Simulation summary

| crystal | symmetry | system | method | result |
|---|---|---|---|---|
| CaRuCu2 | R3m | - | SOGGA | density of states within about 0.2 eV of the Fermi level 0.748 states/eV per atom; mean Fermi velocity 2.350 10⁵ m/s |
| BTe | Fmm2 | on the lattice of BSe | r2SCAN+D4 | density of states within about 0.2 eV of the Fermi level 0.087 states/eV per atom |